First-principles data

compound & theory & smallest cross-interface atomic separation [angstrom] & interface dipole potential [eV] \\
\hline
rhombohedral Bi$_{4}$Se$_{3}$(0001)/cubic SrF$_{2}$(111) junction & r2SCAN+rVV10 & 3.48 & -0.11 \\
L12 ThRh$_{3}$(110)/monoclinic TiS$_{3}$(001) junction & r2SCAN+rVV10 & 2.26 & -0.94 \\
anti-ThCr2Si2-type Gd$_{2}$BiO$_{2}$(001)/orthorhombic Bi$_{2}$SiO$_{5}$(100) junction & r2SCAN+rVV10 & 2.37 & -1.19 \\
monoclinic NbSb$_{2}$(10-1)/monoclinic La$_{2}$SiO$_{5}$(10-1) junction & r2SCAN+rVV10 & 2.26 & 0.60 \\